clean Si(001)-2×1, band of the bend of SiH bonded to three Si (2 modes per cell) at the reacting site after the step BH3(g) → BH2* + H* (at neighbouring atoms of two dimers in one row (bare Si and bare Ge)), 2.4 nm² cell; r2SCAN+rVV10 (remark: the product may have lower forms); harmonic wavenumber of the band's lowest mode 627 cm-1; harmonic wavenumber of the band's highest mode 634 cm-1
gaseous RuO3F2, name: difluorotrioxoruthenium; r2SCAN-D4//ωB97X-D3(BJ) (remark: not checked against measurements); vertical ionization energy 12.77 eV; adiabatic ionization energy (the cation is rearranged) 10.94 eV; vertical electron affinity 4.21 eV; adiabatic electron affinity 4.54 eV; anion vertical detachment energy 4.62 eV
reaction PbOF(g) + e⁻ → PbF⁺(g) + O⁻(g) + e⁻; r2SCAN-D4//ωB97X-D3(BJ) (remark: not checked against measurements); thermochemical threshold energy at 0 K 9.00 eV
PtAl (P213), randomly placed Pt atoms on Al sites, 6.2 per 100 lattice sites, or 12% of the Al sites, atoms at rest, averaged over directions; LDA + Kubo-Greenwood on PBEsol geometries (remark: not checked against measurements; the host has few or slow carriers, so it may be off severalfold; spin-orbit coupling, which is left out, would probably raise it); residual resistivity 99.7 μΩ cm; residual resistivity per defect concentration 16 μΩ cm per % of sites
cubic copper (Fm-3m), arsenic on a copper site at a coherent twin boundary (CTB) on (111); r2SCAN (remark: this method missed its lab check); change in the fault energy per 1% of sites (estimated for a dilute random solution) -6.1 mJ/m²
amorphous InGaZnO4 of low density (4.75 g/cm³), O atom (bonded to 1 In and 2 Ga; 3.72 Å from the defect) at an O vacancy (charge +2; the missing O was bonded to 1 In, 1 Ga and 1 Zn; nearest metals Zn at 2.3 Å, In at 3.3 Å, Ga at 3.3 Å and In at 3.6 Å); r2SCAN (remark: not checked against measurements; a learned potential made the glass; without the cell's charged background, about 0.2 eV higher per unit of positive charge; with the core hole its sign may differ); initial-state O 1s binding-energy shift (relative to its element's mean in the defect-free film) -0.32 eV; initial-state O 1s binding-energy shift (relative to the same atom without the defect) -0.40 eV
a-In–Ga–Zn–O with cation ratio In:Ga:Zn = 3:1:2, O atom (bonded to 3 In and 1 Zn; 2.94 Å from the defect) at interstitial H (charge +1; as a hydroxyl; nearest metals In at 2.4 Å, In at 2.6 Å, In at 2.8 Å, In at 2.9 Å and In at 3.4 Å); r2SCAN (remark: not checked against measurements; a learned potential made the glass; without the cell's charged background, about 0.2 eV higher per unit of positive charge; with the core hole its sign may differ); initial-state O 1s binding-energy shift (relative to its element's mean in the defect-free film) 0.20 eV; initial-state O 1s binding-energy shift (relative to the same atom without the defect) -0.06 eV
Ta(NH2)Cl4*-to-Ta(HCl)(NH)Cl3* step on an ε-TaN(10-11) slab terminated by N atoms; r2SCAN+rVV10//rev-vdW-DF2 (remark: this method puts whole depositions too far uphill; a bond is so stretched that an adsorbate may be little more than its pieces); reaction energy (each species adsorbed separately) 1.40 eV